Computed values

formula  space group  functional  result
Ag3Te2Cl2  C2/m, no. 12  r²SCAN+rVV10  mean Ag Bader volume 20.0 Å^3; mean Te Bader volume 32.3 Å^3; mean Cl Bader volume 24.2 Å^3
TaPd2Ag intermetallic  P4/mmm, no. 123  r2SCAN  theoretical band gap with SOC 0.00 eV